Calculated properties

InS (space group Pnnm) | r2SCAN | computed E_gap: 1.8 eV; vs lab value: band gap 2.07 eV (orthorhombic, 4.2 K)
TiSiO₄ (space group I4₁/a), constrained to the ZrSiO₄ lattice | PBEsol (remark: without LO-TO splitting) | top zone-centre optical mode: 771 cm-1